First-principles data

Crystal & System & Method & Remark & Result \\
\hline
a-In-Zn-O (cation ratio In:Zn = 5:1) & In atom (with a share of the trapped electrons; neighbours O at 2.11, 2.17, 2.24, 2.26 and 2.34 Å; nearest metal In at 2.91 Å; 2.42 Å from the defect) at an O vacancy holding one H (charge -1; as H on metal; the missing O was bonded to 4 In; nearest metals In at 2.0 Å, In at 2.2 Å, In at 2.3 Å, In at 2.4 Å and Zn at 3.3 Å) & HSE06 on r2SCAN geometries & such values missed their lab check, which had only other elements; a learned potential made the glass; it may ionize in a larger cell; metals trap two of the electrons, and in HSE06 such forms are almost never as stable as charge +1 & ¹¹⁵In quadrupolar coupling constant C_Q 199 MHz; η$_{Q}$ 0.50 \\
In-Ga-Zn oxide (amorphous, 3:2:1 metal atomic ratio) & In atom (bonded to 5 O; 3.61 Å from the defect) at an O vacancy (charge +2; the missing O was bonded to 1 In, 1 Ga and 2 Zn; nearest metals In at 2.2 Å, Zn at 2.3 Å, Ga at 2.5 Å, Zn at 2.6 Å and In at 3.6 Å) & LAK on r2SCAN geometries & such values missed their lab check, which had only other elements; a learned potential made the glass; includes a lasting rearrangement of the glass & ¹¹⁵In quadrupolar coupling constant C_Q -172 MHz \\